First-principles data

DFT-r2SCAN predicts that Re in Pt at 500 K has a free energy of segregation to grain boundaries of -0.096 eV, a segregation energy at the deepest site of -0.360 eV and a volume added per dissolved atom of -1.159 Å³.

r²SCAN+rVV10 with HSE06 band edges gives fluorite-type RaF2 (111) on tetragonal CaO2 (001) a valence offset (film less substrate) of -1.70 eV and a conduction offset (film less substrate) of 0.99 eV.